Calculated properties

## one Cr adatom on Si(111):F (one F on each surface Si)
HSE06+D3(BJ)//r2SCAN+rVV10 results
remark: the same calculation in r2SCAN+rVV10 missed its lab check on metal adatoms; the program warned about an electronic state; an idealized termination
adatom binding energy relative to the free atom (negative = bound): -1.282 eV

## In monomer on Ir(100)
DFT-PBEsol results
remark: the same calculation in r2SCAN+rVV10 missed its lab check on metal adatoms
adatom binding energy relative to the free atom (negative = bound): -4.480 eV

## Ru adatom on pseudomorphic 2 ML Zn/Cu(100)
RPBE results
remark: the same calculation in r2SCAN+rVV10 missed its lab check on metal adatoms; a lower site may have been missed; the adatom is metastable, as it's lower once it enters or rearranges the surface; the adatom is partly embedded, or the surface buckles under it; the added element's arrangement is assumed
adatom binding energy relative to the free atom (negative = bound): -4.319 eV

## a single Sn adatom on Rh(100)
RPBE results
remark: the same calculation in r2SCAN+rVV10 missed its lab check on metal adatoms
adatom binding energy relative to the free atom (negative = bound): -4.583 eV